Simulation summary

| Compound | Case | Functional | Remark | Vertical +2→+1 CTL above the VBM of o-Hf₀.₅Zr₀.₅O₂ [eV] | E_relax after vertical transition (+2 → +1) [eV] | Configuration-coordinate difference ΔQ between the +2 and +1 charge states [amu^½ Å] |
|---|---|---|---|---|---|---|
| oxygen at an interstitial site near the junction of orthorhombic-phase Hf₀.₅Zr₀.₅O₂(100) and amorphous SiO₂ | 1.6 Å into the orthorhombic Hf0.5Zr0.5O2 from interface 2, bonded to 2 Hf + 1 O + 1 Zr at charge +2, bonded to 1 Hf + 2 Zr at charge -2 | HSE06 | one site in one model; its depth differs with its charge; this method missed its lab check; includes rebonding | 5.26 | 4.58 | 17.3 |